Calculated properties

DFT (LDA) run on Zn2GeS4 (I-42m, no. 121) finished: lattice constant a = 5.292 Å, unit-cell edge length c = 9.892 Å, crystal density = 3.977 g/cm^3, mean nearest-neighbor separation = 2.240 Å, minimum interatomic distance = 2.218 Å